Computed values

Q: What does DFT (PBEsol) give for the band of the Si-O stretch of OH bonded to Si (mixed with the motion of the slab's own bonds; 2 modes per cell) at the reacting site after the step O-H* + SiH2I2 → O-SiH2I* + HI on SiO2(101) (α-cristobalite, 4.9 single silanols/nm²) (lateral cell size 1.6 nm²) (remark: such values missed their lab check in r2SCAN+rVV10; the product may have lower forms)?
A: The mean harmonic wavenumber weighted by IR intensity is 930 cm⁻¹.

Q: What does PBEsol at r²SCAN's lattice give for a defect pair of a N atom occupying an O lattice site and a N atom occupying an O lattice site in rutile germanium dioxide (charge -1, C1 symmetry, local vibrational mode: the highest of 2) (remark: its lab check passed, but had no case like this)?
A: The harmonic wavenumber ν̃ is 912 cm⁻¹.